According to LDA, Hf substituting for Cd in CdCN2 (R-3m) (1 in 8) (remark: doubtful: it includes the strain energy of another functional's geometry) has a substitutional energy of -2.07 eV.
According to PBEsol, the ScZr2Co(100) surface (Pnma, #62) (9.2 Å film) has a density of states within about 0.2 eV of the Fermi energy of 1.391 states/eV per atom.
At the r²SCAN level, a neutral vacancy on the oxygen sublattice (VO) (3-fold site) in Cs2ZrO3 (Cmcm, #63) (36-atom cell) shows a mean outward displacement of first-shell atoms from the defect site of 0.186 Å and a greatest distance moved by any host atom of 0.186 Å.
At the HISS level, the PtSbAs(001) surface (P2_1/c, #14) (9.4 Å film) shows a work function of 5.12 eV.
At the r²SCAN level, the (110) surface of Nb4Mn5Al (P4/mmm) (8.6 Å film) (remark: doubtful) shows a work function of 4.40 eV.
According to TASK, palladium on the iridium site (Pd_Ir) (site 2 of 2) in VCrIr6 (P-6m2, #187) (1 in 18) has a density of states within about 0.4 eV of the Fermi energy of 0.654 states/eV per atom.
According to MVS, a neutral zinc antisite on the bismuth site (ZnBi) in CuZnBi (F-43m, #216) (24-atom cell) has a density of states within about 0.4 eV of the Fermi energy of 0.316 states/eV per atom.
At the PBEsol level, Sc4Au3In (R-3m) shows a bulk elastic modulus of 105 GPa.
According to optB88-vdW, the (010) surface of LiO3 (Imm2) (5.0 Å film) has a density of states within about 0.2 eV of the Fermi energy of 0.197 states/eV per atom.
According to HSE06, arsenic on the germanium site (AsGe) in CuTiGe (Pnma, #62) (25% As) has a density of states within about 0.4 eV of the Fermi energy of 0.460 states/eV per atom.
According to r²SCAN, Sn substituting for Pt in Pt3Al (Pm-3m) (1 in 24) has a density of states within about 0.4 eV of the Fermi energy of 0.420 states/eV per atom.
At the rVV10 level, a sheet of Zr2Sn2S7Se (Pm) (2 layers) (remark: doubtful) shows a VBM depth below vacuum of 6.53 eV.
According to PBEsol, a substitutional cadmium dopant (CdW) (14-fold site) in beta-W (1 in 32) has a substitutional energy of 2.61 eV.
At the PBEsol level, the YGa3Al2(10-10) surface (P-3m1, #164) (11.7 Å film) shows a density of states within about 0.2 eV of the Fermi energy of 0.409 states/eV per atom.
At the PBEsol level, the MgTi4InN2(11-20) surface (P-6m2, #187) (7.6 Å film) shows a surface energy γ of 2.06 J/m².
At the MACE-MPA-0 (machine-learned potential) level, Fe6Pd3PtNi4 (P1) shows a polycrystalline shear modulus in the Voigt-Reuss-Hill approximation of 63.97 GPa, an E_Hill of 170.6 GPa, a frequency of the highest optical mode at Γ in the computed cell of 240.8 cm-1, an E_mix (ref. Fe3Pt2Ni2 and Fe3Pd2Ni2, both C2/m) of -0.123 meV atom⁻¹, a ν_VRH of 0.334 and a polycrystalline longitudinal elastic wave velocity v_l of 5.075 km s⁻¹.
At the AM05 level, molybdenum on the iron site (MoFe) in Zr2Nb3Fe (R-3m, #166) (1 in 4) (remark: doubtful: it includes the strain energy of another functional's geometry) shows a substitutional energy of 0.20 eV.
At the r²SCAN level, the (010) surface of InTiF5 (Imm2) (4.5 Å film) shows a CBM depth below vacuum of 5.04 eV.
According to PET-OMat-S (machine-learned potential), copper on the palladium site (CuPd) in pyrite-type PdN2 (Pa-3, #205) (1 in 16) has a substitutional energy of -0.06 eV.
At the HSE06 level, a neutral vacancy on the phosphorus sublattice (VP) in ScPt5P (P4/mmm, #123) (28-atom cell) shows a density of states within about 0.4 eV of the Fermi energy of 0.344 states/eV per atom.
At the HSE06 level, the VW(100) surface (P4/nmm, #129) (9.2 Å film) (remark: doubtful: it includes the strain energy of another functional's geometry) shows a surface energy γ of 3.74 J/m².
At the mBEEF level, the Fr2RbSb(0001) surface (P6_3/mmc, #194) (12.0 Å film) (remark: doubtful: it includes the strain energy of another functional's geometry) shows a surface energy γ of 0.11 J/m².
At the HSE06 level, the (110) surface of SrPtAs (I41md) (13.6 Å film) shows a work function of 3.61 eV.
According to HSE06, the SrLaAsS(11-20) surface (R3m, #160) (8.6 Å film) has a calculated E_g of 1.57 eV.
At the PBEsol level, Ba4MgIn (P4/mmm, #123) shows a mean atomic volume of 45.2 Å^3/atom.
At the HISS level, an atomically thin sheet of BiInTe3 (P2_1/m, #11) (1 layer) shows a CBM depth below vacuum of 4.48 eV.
According to PET-OMat-S (machine-learned potential), the (100) surface of RhPd3 (I4/mmm) (5.8 Å film) has a surface energy γ of 1.68 J/m².
At the r²SCAN level, the Ge3SiC(010) surface (Cm, #8) (5.5 Å film) shows a surface energy γ of 0.99 J/m².
At the PBEsol level, Sc2TiVO6 (R3, #146) (remark: not the ground state) shows an elastic stiffness coefficient c13 of 137.5 GPa, an elastic stiffness coefficient c33 of 264.7 GPa, an elastic stiffness coefficient c44 of 92.66 GPa, a largest single-site spin moment (m_max) of 1.826 Bohr magnetons and a ν_VRH of 0.319.
At the HISS level, Hf substituting for Ru (site 1 of 2) in 9R-BaRuO3 (R-3m) (1 in 6) shows a density of states within about 0.4 eV of the Fermi energy of 0.233 states/eV per atom.
According to r²SCAN+SOC, the MgPt3(111) surface (Pm-3m, #221) (11.3 Å film) has a surface energy γ of 1.61 J/m².
According to HSE06, Mg2CdZn2Se5 (Imm2, #44) has a calculated largest E_g near the Fermi energy of 2.446 eV and a calculated gap between the highest occupied and lowest unoccupied levels of 2.446 eV.